Calculated properties

We ran r2SCAN on cadmium on the zinc sublattice at a threading mixed dislocation with b = 1/3⟨11-23⟩ in hexagonal ZnO (zinc oxide) in P63mc, #186 (1/3⟨11-23⟩ dislocation on (1-100), line parallel to [0001], energetically preferred core among those found, defect–defect distance along the line 10.4 Å) and found that its distance from Cd to its nearest atom (in the bulk, charge 0) is 2.16 Å, its Löwdin charge of Cd (in the bulk, charge 0) is 1.44 e and its relaxation volume (in the bulk, charge 0) is 7.5 Å³.